Calculated properties

* BaMg2 (P63/mmc), (10-10) surface, 11.2 Å film: LDA surface energy 0.56 J/m2
* TiRuO₄ (Cmmm), (010) face, 6.7-Å-thick slab: CHGNet 0.3.0 (machine-learned potential) surface energy 0.37 J/m2
* Ga₃PAsSb (P3m1), (11-20) face, 6.0-Å-thick slab: r²SCAN (remark: doubtful: it includes the strain energy of another functional's geometry) surface energy 0.66 J/m2
* CsCl-type AlRh, (110) face, 8.5-Å-thick slab: optB86b-vdW (remark: doubtful: it includes the strain energy of another functional's geometry) surface energy 2.15 J/m2
* InLi₃ (Fm-3m), (110) face, 7.0-Å-thick slab: RPBE (remark: doubtful: it includes the strain energy of another functional's geometry) surface energy 0.58 J/m2
* Sn2Si2Ge3C (Cm), (010) surface, 5.8 Å film: r²SCAN (remark: doubtful: it includes the strain energy of another functional's geometry) surface energy 0.58 J/m2
* GaAgSeTe (Cm), (010) face, 4.0-Å-thick slab: optB88-vdW (remark: doubtful: it includes the strain energy of another functional's geometry) surface energy 0.37 J/m2
* pilsenite (Bi₄Te₃), (11-20) face, 8.9-Å-thick slab: PBEsol surface energy 0.47 J/m2
* wurtzite CdS, (11-20) face, 6.2-Å-thick slab: LAK (remark: doubtful: it includes the strain energy of another functional's geometry) surface energy 0.52 J/m2
* KLaHf2O6 (Imm2), (100) surface, 8.8 Å film: PBEsol (remark: doubtful: it includes the strain energy of another functional's geometry) surface energy 1.38 J/m2
* SnCuAg₂ (P2₁/m), (010) face, 6.8-Å-thick slab: PBEsol surface energy 0.86 J/m2
* CsPbBr3 (I4/mcm), (100) surface, 8.1 Å film: PBE+D3 (remark: doubtful: it includes the strain energy of another functional's geometry) surface energy 0.23 J/m2
* ZnZrHf (I4mm), (110) face, 6.8-Å-thick slab: PBE (remark: doubtful: it includes the strain energy of another functional's geometry) surface energy 1.72 J/m2
* PdPtSi₂ (Pmn2₁), (100) face, 5.3-Å-thick slab: PET-OMAD-S (machine-learned potential) surface energy 1.60 J/m2
* VTiO₄ (P-42₁m), (100) face, 4.6-Å-thick slab: PET-OMat-S (machine-learned potential) surface energy 0.69 J/m2
* Cd₂SSe (P3m1), (11-20) face, 4.3-Å-thick slab: PBE surface energy 0.22 J/m2
* HfCs₂Cl₆ (Fm-3m), (111) face, 17.9-Å-thick slab: PBEsol surface energy 0.06 J/m2
* Ni₃Fe₂ (R-3m), (10-11) face, 4.3-Å-thick slab: MACE-MPA-0 (machine-learned potential) surface energy 2.14 J/m2
* AgLaOS (P4/nmm), (100) face, 4.1-Å-thick slab: r²SCAN surface energy 0.80 J/m2
* VSi (Amm2), (010) face, 9.0-Å-thick slab: CHGNet 0.3.0 (machine-learned potential) (remark: doubtful) surface energy 1.66 J/m2
* In₃Sc₂YN₆ (C2/m), (100) face, 20.9-Å-thick slab: SevenNet-l3i5+D3(BJ) (machine-learned potential) surface energy 1.34 J/m2
* LiBaBi (P-62m), (10-10) surface, 14.5 Å film: PBEsol (remark: doubtful: it includes the strain energy of another functional's geometry) surface energy 0.59 J/m2
* Cd₅S₂Se₂Te (Imm2), (100) face, 4.3-Å-thick slab: PET-OMAD-S (machine-learned potential) surface energy 0.28 J/m2
* TaN (P6₃/mmc), (10-10) face, 10.0-Å-thick slab: SevenNet-0 (machine-learned potential) surface energy 1.45 J/m2
* thortveitite-type V₂Mn₂O₇, (110) face, 10.2-Å-thick slab: r²SCAN (remark: doubtful: it includes the strain energy of another functional's geometry) surface energy 0.64 J/m2
* karrooite (Ti₂MgO₅) (Cmcm), (001) face, 10.1-Å-thick slab: SevenNet-0 (machine-learned potential) surface energy 1.02 J/m2
* CdPdO₃ (Cc), (010) face, 21.3-Å-thick slab: SevenNet-l3i5+D3(BJ) (machine-learned potential) surface energy 0.61 J/m2
* InAl2P2As (Imm2), (100) surface, 6.0 Å film: PBEsol surface energy 0.86 J/m2
* w-BN, (10-10) face, 4.4-Å-thick slab: r²SCAN surface energy -0.30 J/m2
* Sr2PbO4-type SnCd₂O₄, (010) face, 14.9-Å-thick slab: PBE (remark: doubtful: it includes the strain energy of another functional's geometry) surface energy 0.86 J/m2
* CdCaS₂O₈ (Amm2), (010) face, 10.4-Å-thick slab: vdW-DF2 (remark: doubtful: it includes the strain energy of another functional's geometry) surface energy 0.43 J/m2
* InAl2P3 (Imm2), (010) surface, 12.0 Å film: PET-OMAD-S (machine-learned potential) surface energy 1.00 J/m2